First-principles data

* A15 V3Ga in Pm-3n: HSE06 minimum optical phonon frequency ω_min at the Γ point (imaginary modes negative) -152.4 cm-1
* NbTiSiC in P6_3mc, no. 186: PBEsol formation energy -0.8 eV per atom